Calculated properties

r²SCAN+rVV10 predicts that 5L WS<sub>2</sub> (AbA BaB AcA CbC BcB) (site order: bottom to top, uppercase = anion) has an interlayer distance between the facing atomic planes of layers 1 and 2 from the bottom of 3.134 Å, an interlayer distance between the facing atomic planes of layers 2 and 3 from the bottom of 3.117 Å, an interlayer distance between the facing atomic planes of layers 3 and 4 from the bottom of 3.116 Å and an interlayer distance between the facing atomic planes of layers 4 and 5 from the bottom of 3.134 Å.

optB86b-vdW gives a 6-layer stack of BN in Ab Bc Ca Ab Bc Ca stacking (site order: bottom to top, uppercase = anion) (remark: not checked against measurements) an interlayer distance between the facing atomic planes of layers 1 and 2 from the bottom of 3.258 Å, an interlayer distance between the facing atomic planes of layers 2 and 3 from the bottom of 3.250 Å, an interlayer distance between the facing atomic planes of layers 3 and 4 from the bottom of 3.249 Å, an interlayer distance between the facing atomic planes of layers 4 and 5 from the bottom of 3.250 Å and an interlayer distance between the facing atomic planes of layers 5 and 6 from the bottom of 3.258 Å.